Computed values

La₄ScAlLu₂O₁₂ (Cm) / DFT (PBE) / D_calc: 6.765 g/cm3 / average distance from each atom to its closest neighbor: 2.126 angstrom / lattice parameter a: 12.46 angstrom / unit cell dimension b: 7.395 angstrom / unit-cell parameter c: 8.491 angstrom / ∠(a, c) of the conventional cell: 132.8 deg
(100)-oriented PtNi₅ surface (C2/m), 12.2 Å thick film / DFT (PBEsol) / calculated Eg: 0.00 eV
Mo3Ir (Pm-3n), Pt substituting for Ir, 12.5% Pt / DFT (PBEsol) / DOS within ~0.4 eV of EF: 1.070 states/eV per atom
Mg₂CdPI₂Cl (P4/mmm), neutral P_{I} defect, 28-site supercell / DFT (PBE) / mean outward NN displacement Δr around the defect: -0.304 angstrom / max. displacement of host atoms: 0.315 angstrom
CaTi4P6O24 (R-3), neutral Ti vacancy (site 1 of 2), 35-atom cell, from the pure elements / PET-OMat-S (machine-learned potential) / formation energy: 16.50 eV
ordered InP₀.₅As₀.₅ (Pmm2), neutral V_{P} defect (site 3 of 3), 24-site supercell / DFT (PBE) / mean outward NN displacement Δr around the defect: -0.092 angstrom / max. displacement of host atoms: 0.912 angstrom
ordered In₀.₂₅Ga₀.₇₅Te (P3m1), As_{Te} defect (site 1 of 4), 25% As-doped / r²SCAN+D3(BJ) (remark: doubtful) / M_tot per cell: 0.148 Bohr magnetons / largest local magnetic moment (spin contribution): 0.035 Bohr magnetons
SnPbZrTiO₆ (R3m) / DFT (PBEsol) / c13: 74.93 GPa / c33: 194.4 GPa / c44: 26.17 GPa / Poisson's ratio νH in the Hill approximation: 0.355 / longitudinal acoustic velocity (polycrystalline average): 5.166 km s⁻¹ / speed of sound (shear waves, polycrystal): 2.449 km s⁻¹